We ran DFT (PBEsol) on Mn4Co8SnPb3 (#221) and found that its net spin moment is 1.27 μB per atom.
When tungsten replacing silicon in TaSi2 (#151) (on 1 of 18 sublattice sites) is calculated with OFR2, the D(E) averaged from about 0.4 eV below to about 0.4 eV above EF is 0.336 states/eV per atom.